When CaFO [C2/m] is calculated with DFT (PBEsol), the wavenumber of the lowest-lying optical phonon at the Brillouin zone centre (negative if imaginary) is 144.4 cm-1, the mean electronic dielectric constant ε_∞ is 2.752 and the directionally averaged long-wavelength refractive index is 1.659.

We ran DFT (PBEsol) on Ir3MgNb2 [P4/mmm] and found that its average volume per atom is 15 Å^3/atom.

We ran DFT (PBEsol) on SrPbS2 [R-3m] (remark: without LO-TO splitting) and found that its highest-frequency Γ mode without LO–TO splitting is 242 cm-1.

We ran r2SCAN meta-GGA on BaInZn2Ge [Imm2] and found that its D_calc is 6.439 g/cm3, its mean nearest-neighbour (NN) spacing is 2.800 Å, its unit-cell edge length a is 4.478 Å, its cell length b is 4.602 Å, its cell length c is 11.40 Å and its mean radius of the first coordination shell around the zinc site is 2.711 Å.

When MoNZr [P31m] is calculated with revTPSS, the N(E) within ~0.2 eV of E_F is 0.368 states/eV per atom.

When Fe7Al2 [P-3m1] (+3.6% biaxial strain in the (0001) plane, other dimensions held) is calculated with HSE12s, the computed E_gap is 0.0 eV.

We ran DFT (PBEsol) on Co2ZnSn [Fm-3m] (+0.8% biaxial strain in the (110) plane) and found that its wavenumber of the lowest-lying optical phonon at the Brillouin zone centre (negative if imaginary) is 173.8 cm-1.

We ran HSE06 hybrid DFT on Ag7Sn [Fm-3m] (+1% biaxial strain in the (111) plane) and found that its average volume per atom is 19 Å^3/atom.

We ran r2SCAN meta-GGA on BeHg4Se5 [I-4] (-1% biaxial strain in the (001) plane) (remark: without LO-TO splitting) and found that its highest-frequency Γ mode without LO–TO splitting is 441 cm-1.

When La5AgS8 [F-43m] is calculated with DFT (PBEsol), the electron effective mass is 0.69 m_e.

When indium(III) arsenide [P4/nmm] is calculated with rVV10, the average v_F is 4.462 10⁵ m/s.

We ran DFT-LDA on Mo7Ti [P4/mmm] (-3% biaxial strain in the (001) plane, other dimensions held) and found that its N(E) within ~0.2 eV of E_F is 0.485 states/eV per atom.

When Cd3Se2Te [P3m1] (-1.5% biaxial strain in the (0001) plane) is calculated with rSCAN, the energy relative to the unstrained structure is 3.913 meV/atom and the mean in-plane normal stress in the tension-positive convention is -1.218 GPa.

We ran HISS on chalcopyrite copper aluminum sulfide (+3% biaxial strain in the (110) plane, other dimensions held) and found that its wavenumber of the lowest-lying optical phonon at the Brillouin zone centre (negative if imaginary) is 75.61 cm-1.

When F4O2Rb2Te [I4/m] is calculated with DFT (PBEsol) (remark: without LO-TO splitting), the highest-frequency Γ mode without LO–TO splitting is 804 cm-1.

When IrSiTa [F-43m] is calculated with DFT-LDA (remark: doubtful), the mean electronic dielectric constant ε_∞ is 18.11 and the directionally averaged long-wavelength refractive index is 4.255.

When ordered Mg0.4Cd0.6Se0.4Te0.6 [Imm2] (at 2 GPa) is calculated with B3PW91, the computed E_gap is 2.4 eV.

We ran HSE12 on ordered K0.5Na0.5AlSi [P4mm] and found that its computed E_gap is 0.0 eV.

When CaO6Pd2Ra [P3m1] is calculated with r2SCAN meta-GGA, the m_h* (harmonic average over directions) is 2.732 m_e.

When ordered Sr2.5Ca0.5Ag2Zn [C2/m] (at 4 GPa) is calculated with r2SCAN meta-GGA, the average volume per atom is 26 Å^3/atom.

We ran HISS on ordered Ba0.25Sr0.75O [Pm-3m] (+2% biaxial strain in the (001) plane) and found that its wavenumber of the lowest-lying optical phonon at the Brillouin zone centre (negative if imaginary) is 81.36 cm-1.

When BGaInP3 [P3m1] (+0.5% biaxial strain in the (0001) plane) is calculated with r2SCAN meta-GGA, the average volume per atom is 19 Å^3/atom.

We ran DFT-LDA on silver trifluoride [R-3c] (remark: doubtful: it relaxed to a cell whose proportions differ from the given one's by over 8%) and found that its maximum phonon frequency at Γ (simulation cell) is 531.2 cm-1.

When CNbW [P4/nmm] is calculated with PET-MAD-S 1.6 (machine-learned potential), the formation energy per atom is -0.4 eV per atom.

When chalcopyrite magnesium silicon arsenide (+5.4% shear strain between [001] and [100]) is calculated with r2SCAN meta-GGA, the mean nearest-neighbour (NN) spacing is 2.413 Å, the shortest As–neighbor distance in the first coordination shell is 2.341 Å and the maximum first-shell bond length around arsenic is 2.636 Å.

We ran SevenNet-l3i5 (machine-learned potential) on AlBiCd2O6 [R3] (remark: without LO-TO splitting) and found that its highest-frequency Γ mode without LO–TO splitting is 616 cm-1.

When ordered Cd0.75Zn0.25Se0.75Te0.25 [Cm] (-0.75% uniaxial strain along [100]) is calculated with Stillinger-Weber (force field), the energy relative to the unstrained structure is 0.355 meV/atom and the σ_uniaxial (tensile > 0) is -0.560 GPa.

We ran r2SCAN meta-GGA on alpha-silicon nitride [P31c] (+6.75% shear strain between [0001] and [11-20]) and found that its energy relative to the unstrained structure is 20.40 meV/atom and its shear stress is 9.303 GPa.

We ran DFT (PBEsol) on Cu2SSeSiTe2Zn [Cm] and found that its average volume per atom is 22 Å^3/atom.

When BaO6SW [P3] is calculated with MS0 (remark: doubtful), the m_h* (harmonic average over directions) is 2.806 m_e.

When Ag2LaPd4 [I4/mmm] is calculated with PET-OMAD-S (machine-learned potential), the C44 is 30.65 GPa, the ν_H is 0.378, the polycrystalline P-wave velocity is 3.960 km/s, the polycrystalline shear wave velocity is 1.757 km/s and the θ_D^el is 226.0 K.

When BiSeO [I4/mmm] is calculated with SG4 (remark: doubtful), the m_h* (harmonic average over directions) is 0.239 m_e.